Simulation summary

α-cristobalite SiO2(101) surface with 4.9 Si-H groups per nm², reaction Si-H* + Hf(MeCp)2Me(OMe) → Si-OMe* + HfH(MeCp)2Me (Hf(MeCp)2Me(OMe) = methoxo(methyl)bis(methylcyclopentadienyl)hafnium), 1.63 nm² supercell, gas pressure 10 Pa; transition-state theory on ωB97M-V//r²SCAN+rVV10 (remark: r2SCAN+rVV10 missed its lab check on sticking probabilities; a lower path may exist); log10 of the net rate per site in s⁻¹ at 150 °C, for this reaction in the absence of competing ones -9.4; log10 of the net rate per site in s⁻¹ at 250 °C, for this reaction in the absence of competing ones -8.5; log10 of the net rate per site in s⁻¹ at 350 °C, for this reaction in the absence of competing ones -7.8; log10 of the net rate per site in s⁻¹ at 450 °C, for this reaction in the absence of competing ones -7.3
amorphous HfO2 with 6.7×10¹⁴ OH/cm², reaction O-H* + HfCp(NMe2)3 → O-Hf(C5H5)(NMe2)2* + HNMe2 (HfCp(NMe2)3 = (cyclopentadienyl)tris(dimethylamido)hafnium) at a full inhibitor layer of 1-octanethiol (bound by OctSH + OH* → C8H17S* + H2O; 4.2 per nm²), less one molecule per cell,, 1.19 nm² supercell, gas pressure 10 Pa; transition-state theory on ωB97M-V//r²SCAN+rVV10 (remark: not checked against measurements; a spectator ligand has slipped on or left its metal; a surface atom is drawn up, over an unknown barrier; from a constrained structure, not a true saddle; one patch of a glass that a learned potential made; the separated products may be too high; the top may be a constrained point on the way into the layer; with estimated vibrations); log10 of the net rate per site in s⁻¹ at 150 °C, for this reaction in the absence of competing ones -21.1; log10 of the net rate per site in s⁻¹ at 250 °C, for this reaction in the absence of competing ones -18.4; log10 of the net rate per site in s⁻¹ at 350 °C, for this reaction in the absence of competing ones -16.6